1. rocksalt gallium(II) telluride in Fm-3m, Si dopant on a Ga site (SiGa), 1 in every 27 substituted: DFT-PBEsol substitution energy 0.81 eV